DFT results

We ran DFT-r2SCAN on the (101) surface of TiPt5Ga in P4/mmm (ending in half a plane of Pt over Pt and Pt) and found that its surface energy σ is 2.18 J/m^2.